Calculated properties

Within DFT-PBE, a (100)-oriented surface of Zn2NCl [Pna21] (slab thickness = 9.1 Å) is found to have an IP of 5.69 eV.
Within HSE06@PBE, a (100)-oriented film of GaAl2As3 (roughly 10 Å in thickness, corresponding to a {110} face of the cubic parent) is found to have an IP of 5.60 eV.
Within HSE06+D3(BJ), a (100)-oriented surface of Rb2SnO2 [P212121] (slab thickness = 8.8 Å) is found to have an IP of 2.99 eV.
A (100)-oriented surface of ordered Ge0.5Si0.5O2 [P21] (slab thickness = 4.3 Å) was studied in DFT-PBEsol, where its IP equals 8.38 eV.
Within DFT-PBE, a (001)-oriented surface of rock-salt NaCl (slab thickness = 5.6 Å) is found to have an IP of 6.83 eV. Measurements on NaCl (Fm-3m) find an ionisation energy of 8.54 eV (photoelectric threshold).
Within DFT-PBEsol, a (110)-oriented surface of B3 MgO (slab thickness = 6.5 Å) is found to have an IP of 5.62 eV. In the lab, MgO (Fm-3m) shows an ionisation energy of 6.7 eV (MIES).
Within DFT-PBEsol, the (010) surface of Ba2LaNbO6 [C2/m] (9.1 Å film) is found to have an IP of 5.01 eV.
A (110)-oriented surface of zinc-blende ZnSe (slab thickness = 7.9 Å) was studied in revPBE, where its IP equals 5.51 eV. As measured, it has an ionisation energy of 6.82 eV ((110) face, photothreshold).
A two-dimensional (2D) nanosheet of ordered WSe1.5S0.5 [Cm] (1-layer) was studied in HSE06@PBE (remark: doubtful), where its IP equals 5.22 eV.
A (110)-oriented surface of ZnO [F-43m] (slab thickness = 4.9 Å) was studied in RPBE, where its IP equals 5.70 eV. In the lab, ZnO (P63mc) shows an ionisation energy of 7.7 eV (hole-blocking layer, quoted as HOMO level).
A (001)-oriented film of ZnP2 (approximately 14 Å thick) was studied in PBE0@PBE, where its IP equals 5.87 eV.
A sheet of Sb2SeTe2 [R3m] (3 layers) was studied in hybrid DFT (HSE06) (remark: doubtful), where its IP equals 5.49 eV.
Within HSE06@PBE, a (11-20)-oriented surface of ordered ZnSe0.5Te0.5 [P3m1] (slab thickness = 4.1 Å) is found to have an IP of 6.37 eV.
Within TPSS, the (11-20) surface of anti-CdCl2-type Cs2O [R-3m] (10.3 Å film) is found to have an IP of 2.10 eV.
A (010)-oriented surface of GeSiN2O [Cc] (slab thickness = 5.6 Å) was studied in DFT (LDA), where its IP equals 6.55 eV.
Within DFT-PBEsol, the (11-20) surface of Sn2CGe [R3m] (7.9 Å film) is found to have an IP of 4.16 eV.